DFT results

Task: estimate the r²SCAN result for Sr6Li2SbAsO12 (R-3) (+1.6% biaxial strain in the (11-20) plane, other dimensions held).
Answer: mean NN distance 2.105 Å, shortest center-to-vertex distance in the As coordination polyhedron 1.877 Å and maximum distance from As to its first-shell neighbors 1.881 Å

Q: What does GGA-PBE give for a 2D sheet of BiAsS3 (on the lattice of BiSbS3)?
A: The mean NN distance is 2.439 Å, the thickness d from the bottommost to the topmost atom is 6.424 Å and the mean As-site bond distance (CN = 3) is 2.392 Å.

Task: estimate the GGA-PBEsol result for GeSiO4 (P21) (on the lattice of SnSiO4).
Answer: mean NN distance 1.644 Å

Q: What does GGA-PBEsol give for VO2 (P42/mnm) (on the lattice of TaO2)?
A: The mean NN distance is 1.922 Å and the mean V-site bond distance (CN = 6) is 2.020 Å.

Task: estimate the r²SCAN result for a 2D sheet of La2GeBr2 (+0.8% biaxial strain in its plane).
Answer: mean NN distance 3.096 Å, thickness d from the bottommost to the topmost atom 6.895 Å, shortest center-to-vertex distance in the Br coordination polyhedron 3.115 Å and maximum distance from Br to its first-shell neighbors 3.115 Å

Task: estimate the rev-vdW-DF2 result for ZnPbS2 (P3m1) (on the lattice of PbZnSe2).
Answer: mean NN distance 2.548 Å and avg. 1NN shell distance (S site) 2.712 Å

Task: estimate the GGA-PBE result for MoHfN2 (P-6m2) (-3% uniaxial strain along [1-100], other dimensions held).
Answer: mean NN distance 2.177 Å, shortest center-to-vertex distance in the N coordination polyhedron 2.142 Å and maximum distance from N to its first-shell neighbors 2.304 Å

Task: estimate the GGA-PBEsol result for a 2D sheet of AlInO3.
Answer: mean NN distance 1.970 Å, thickness d from the bottommost to the topmost atom 4.808 Å, lattice parameter along the a axis 3.103 Å and mean In-site bond distance (CN = 4) 2.033 Å